AlBe4O4N (No. 166), temperature: 2400; PET-MAD, by classical dynamics at 300 K; linear thermal expansion at 300 K in dynamics under a universal potential 11.3 10⁻⁶/K
BiAg2GeO5 (No. 2), temperature: 1000; PET-MAD, by classical dynamics at 300 K; linear thermal expansion at 300 K in dynamics under a universal potential 13.0 10⁻⁶/K
MoPt2O7 (No. 14), temperature: 1600; PET-MAD, by classical dynamics at 300 K; linear thermal expansion at 300 K in dynamics under a universal potential 6.7 10⁻⁶/K